Calculated properties

MgAl8NO13F3 (P-1)
functional: r2SCAN+rVV10
B_0: 136 GPa

InSbS3 (Pnma), carriers: electrons
functional: HSE06
smallest vertical energy difference, up to 5 eV, between the electron band and the next band near the conduction band edge in HSE06: 0.08 eV
limited electron m*_DOS (HSE06): 0.78 mₑ

Hf3C2 (P-3m1)
functional: r2SCAN+D4
theoretical density: 12.56 g/cm^3
energy above the convex hull of competing phases: 49 meV/atom
total density of states (TDOS) at E_F: 0.47 per eV per atom

NbTe3 (Cmcm)
functional: r2SCAN+rVV10
plasma frequency for light polarized along a: 4.42 eV
plasma energy along the b direction: 1.50 eV
unscreened plasma frequency along c: 2.75 eV
plasma frequency maximized over polarization directions: 4.42 eV

Cr3Rh2O12 (R-3)
functional: r2SCAN+U
modulus of rigidity: 30 GPa
elastic modulus (E): 70 GPa

AgBeAuGeTe4 (I-4)
functional: HSE06+D3
computed band-gap energy: 0.9 eV

Ba2Ti3O8 (C2/m)
functional: r2SCAN
net spin moment: 0.0 Bohr magnetons per atom

Ta7Nb11Te24 (Pm)
functional: r2SCAN, from the Fermi surface
average unscreened plasma frequency: 1.74 eV

AgCuHgGeTe4 (I-4), temperature: 300, bands: hse06, doping: 20
functional: Boltzmann transport in two models of scattering (r2SCAN's bands fitted to HSE06's, with spin-orbit coupling)
two-signed Seebeck coefficient at 300 K: -101 uV/K

Be2SiCN4 (I-42m)
functional: r2SCAN
formation energy: -0.8 eV per atom

Sr2CuTaO6 (I4/m)
functional: r2SCAN+U
net spin moment: 0.0 Bohr magnetons per atom

NbZn2(21-30) surface (P6_3/mmc)
functional: r2SCAN
E_surf: 2.1 J/m^2

Ba4GaAl5MoO16(1 1 0) surface (I-4m2)
functional: PBEsol
remark: may be polar
E_surf: 1.1 J/m^2

KNaRuOsO6 (R-3)
functional: r2SCAN+rVV10
theoretical density: 5.80 g/cm^3
energy above the convex hull of competing phases: 21 meV/atom
atomization energy per atom: 4.90 eV per atom

Re3H (Immm)
functional: r2SCAN, with independent particles
k_film(248 nm): 3.26
Re(ñ) of the film at 248 nm: 3.03

CsZn2P2(2 1 1) surface (I4/mmm)
functional: r2SCAN
E_surf: 0.3 J/m^2

Sc4O3N (Pm-3m)
functional: r2SCAN
logarithmic average phonon frequency ω_log in r2SCAN: 35.4 meV
London penetration depth λ_L in the clean limit: 38 nm
clean-limit coherence length (r2SCAN): 139 nm
relative spread of the superconducting gap Δ_k across the Fermi surface in r2SCAN: 50 %
electron–phonon coupling constant times mean square phonon energy in r2SCAN: 861 meV²

Ti4Ge2N7 (R-3m)
functional: r2SCAN+rVV10
modulus of rigidity: 107 GPa
elastic modulus (E): 259 GPa

Gd3InO6 (R-3)
functional: r2SCAN
modulus of rigidity: 55 GPa
elastic modulus (E): 147 GPa

Li2ZnTe2 (Fdd2)
functional: r2SCAN+rVV10
B_0: 30 GPa

KVO2 (C2/m), temperature: 300
functional: Boltzmann equation in PET-OMat, on a structure that the potential relaxed and DFT didn't
average lattice thermal conductivity at 300 K from the Boltzmann transport equation with a machine-learned potential: 6.91 W m⁻¹ K⁻¹
BTE-calculated κ_latt in the direction of easiest heat flow at 300 K (ML interatomic potential): 7.91 W m⁻¹ K⁻¹
κ_L along the lowest-κ direction at 300 K (MLIP, BTE): 5.26 W m⁻¹ K⁻¹
anisotropy factor κ_lat(max)/κ_lat(min) at T = 300 K from the BTE with MLIP force constants: 1.50
isotopically pure mean κ_L at 300 K (MLIP, BTE): 6.95 W m⁻¹ K⁻¹
phonon ⟨Γ/ω⟩ at 300 K (MLIP, BTE): 3.14 %

SrAcGaTiO6 (F-43m)
functional: PBE0
net spin moment: 0.0 Bohr magnetons per atom

Cd2Te3O8 (C2/c), temperature: 900, bands: hse06, carriers: electrons, doping: 19
functional: strained cells' levels (r2SCAN, without spin-orbit coupling)
electron deformation potential: 1.2 eV

Tl2PbTeCl2 (I4/mmm)
functional: r2SCAN+rVV10
theoretical density: 6.82 g/cm^3
energy above the convex hull of competing phases: 48 meV/atom
atomization energy per atom: 3.08 eV per atom

Ti6GaSbH2 (Fm-3m)
functional: a learned potential, on a structure that the potential relaxed and DFT didn't
MLIP-relaxed volume (no DFT relaxation): 13.68 A^3/atom
energy of formation ΔE_f from a machine-learned interatomic potential at the geometry optimized with that potential rather than DFT: -0.431 eV per atom
MLIP energy above competing phases (MLIP-relaxed structure, no DFT relaxation): 22 meV/atom

CaSb2Te4 (R-3m)
functional: r2SCAN+rVV10
atomic volume: 33 A^3/atom

Ni2RhIr2 (Cm)
functional: r2SCAN+rVV10
average interband ε_2 from 800 to 2500 nm: 97.5
⟨σ_abs⟩/V over the 700–1350 nm band for a small sphere in H₂O: 1.8 μm² per μm³
⟨σ_abs⟩/V over the 400–700 nm band for a small sphere in H₂O: 7.4 μm² per μm³

ordered MoTe1.25Se0.75 (R3m)
functional: r2SCAN+rVV10
B_0: 42 GPa

MgPtO2 (C2/m)
functional: HSE06
computed band-gap energy: 2.0 eV

W2B (P42/mnm)
functional: r2SCAN
net spin moment: 0.0 Bohr magnetons per atom

Pd2Cd (R-3m)
functional: rev-vdW-DF2
formation energy: -0.2 eV per atom

CuAu2TaTe4 (P-42m)
functional: HSE06
atomic volume: 30 A^3/atom